Simulation summary

Q: What does DFT (r2SCAN) give for RuAlO3 (R-3)?
A: The volume is 9.6 Å³/atom.

Q: What does HSE06+D3 give for FeNb2S6 (Cm)?
A: The shortest distance from Fe to its first shell of neighbours is 2.299 Å and the longest distance from Fe to its first shell of neighbours is 2.302 Å.

Q: What does DFT (r2SCAN) give for F6 Mo1 Nb1 (P4/mmm, tetragonal)?
A: The magnetic moment is 0.12 μB/atom.

Task: estimate the DFT-PBEsol result for Mg2HgZnSeTe3 (Pmm2).
Answer: volume 30.6 Å³/atom